Calculated properties

When an antiparallel SnSe<sub>2</sub>/ZrSe<sub>2</sub> heterobilayer with AbC AcB stacking (SnSe<sub>2</sub> on top) (anion positions in capital letters, lowest plane first, strained to remove the lattice mismatch) is calculated with optB86b-vdW (remark: not checked against measurements), the valence-band maximum (VBM) vs. vacuum above the slab is -5.728 eV and the conduction band minimum relative to the top vacuum level is -5.361 eV.
We ran rev-vdW-DF2 with spin-orbit coupling on a bilayer of H-WSTe (S-W-Te from the bottom) on WSe2 in AbA BaB stacking (sites lettered from the bottom, anions in capitals, strained to a common lattice) (remark: not checked against measurements) and found that its E<sub>VBM</sub>(K) − E<sub>vac</sub> (top side) is -3.771 eV, its fraction of the VBM probability density in layer 1 from the bottom is 99 %, its fraction of the VBM probability density in layer 2 from the bottom is 1 %, its vacuum-aligned CBM at fractional position 0.56 along Γ→K (top-side vacuum reference) is -3.344 eV, its proportion of the conduction-band-edge state localised in layer 1 from the bottom is 4 % and its proportion of the conduction-band-edge state localised in layer 2 from the bottom is 96 %.